First-principles data

According to r2SCAN, the hydrogen–tin complex (H_i–Sn_Hf) in m-HfO2 (net spin 1 μB at charge 0 and 0 μB at charge -1, in a metastable form at charge -1) (remark: one charge is never the lowest (negative U); such barriers missed their lab check, and real ones can be far lower) has a classical capture barrier from the configuration-coordinate curves (electron capture at charge 0) of 0.02 eV and a Marcus capture barrier (electron capture at charge 0) of 0.01 eV.

At the DD-r²SCAN level, the fluorine–carbon complex (F_i–C_Si) in 4H-SiC (P63mc) (on the hexagonal site of Si, net spin 0 μB at charge +1 and 1 μB at charge 0) (remark: one charge is never the lowest (negative U); from an extrapolated curve; such barriers missed their lab check, and real ones can be far lower) shows a classical capture barrier from the configuration-coordinate curves (electron capture at charge +1) of 0.26 eV.